When ordered K0.5Li1.5O [P2_1/c] is calculated with DFT-r2SCAN, the DOS effective mass md* of the conduction band is 0.60 mₑ, the 300 K effective density of conduction-band states NC is 1.2e+19 cm⁻³, the CB1–CB2 separation is 1.48 eV, the hole effective mass mh* is 5.2 mₑ, the valence band DOS mass is 6.5 mₑ and the valence-band effective DOS at 300 K is 4.2e+20 cm⁻³.
We ran DFT-r2SCAN on V4Mn3Ni [Pmmm] and found that its μ_0M_s is 0.14 T and its degree of spin polarisation at the Fermi energy is -5 %.
When the 193Ir Mössbauer effect in Ca3Ir2Al2 [Pbcm] is calculated with DFT-r2SCAN, the iridium isomer shift referenced to metallic iridium is 1.32 mm/s.
When Na2FeAlO4 [P2/m] is calculated with r²SCAN+U shifted to the HSE06 gap, the refractive index in the long-wavelength limit is 1.84, the high-frequency dielectric constant ε∞ is 3.38, the index of refraction n for 589 nm light is 1.88, the zero-frequency electronic birefringence Δn(0) is 0.136, the double refraction for 589 nm light is 0.159 and the Vd is 24.